Computed values

With r²SCAN+U, we obtain for CoMnO$_2$ [R-3m, #166] a volume of 10.3 Å³ per atom.